1. wurtzite AlN [P63mc], Ga on Al's site next to a vacancy of Al, net spin 1 μB at charge -2 and 0 μB at charge -3, in a metastable form at charge -2: DFT-HSE06 (remark: such values missed their lab check) free-to-bound emission linewidth at 0 K (electron capture in charge state -2) 0.52 eV, photoluminescence linewidth at 0 K for recombination of a valence-band hole with the defect in charge state -3 0.44 eV